{"formula": "Ru(0001) (clean)", "case": "band of the wag of CH2 bonded to C and Ru (one mode per cell) at the reacting site after the step Pt(MeCp)Me3 → C9H15Pt* + H* (Pt(MeCp)Me3 dissociates at a C-H bond of the ring's methyl), simulation cell of 1.0 nm²", "xc": "r²SCAN+rVV10", "remark": "the product may have lower forms", "weight of the assigned motion in the band [%]": 78}
{"formula": "silicon (111) surface terminated with one OH group per outermost atom", "case": "band of the bend of OH bonded to Si (mixed with the Si-O stretch of OH bonded to Si; motion of the slab's own bonds; 5 modes per cell) at the reacting site after the step O-H* + HfCl4 → O-HfCl3* + HCl, simulation cell of 1.2 nm²", "xc": "r²SCAN+rVV10", "remark": "an idealized termination; the product may have lower forms", "weight of the assigned motion in the band [%]": 47}
{"formula": "α-cristobalite SiO₂(101) surface with 4.9 single silanol groups per nm²", "case": "band of the Hf-O stretch of OH bonded to Hf (mixed with the bend of OH bonded to Hf; the 2nd highest in wavenumber of 3 such; one mode per cell) at the reacting site before the step Hf-O-H* + SiCl4 → Hf-O-SiCl3* + HCl (earlier: HfCl4 binds at O-H and loses Cl as HCl, then H2O replaces the grafted group's Cl with OH, releasing HCl (three times)), simulation cell of 1.6 nm²", "xc": "r²SCAN+rVV10", "remark": "less sure, as it couples to atoms that were held", "weight of the assigned motion in the band [%]": 52}
{"formula": "Al(111) (clean)", "case": "band of the skeletal bend at C bonded to three C and Ru (the lower in wavenumber of 2 such; 2 modes per cell) at the reacting site after the step Ru(dmbd)(CO)3 → Ru(dmbd)(CO)2* + CO* (dmbd = 2,3-dimethylbutadiene), simulation cell of 1.1 nm²", "xc": "r²SCAN+rVV10", "remark": "the product may have lower forms", "weight of the assigned motion in the band [%]": 42}